First-principles data

Within GGA-PBEsol, CrWCl6 (R-3) (remark: not the ground state) is found to have a formation energy of -0.84 eV/atom.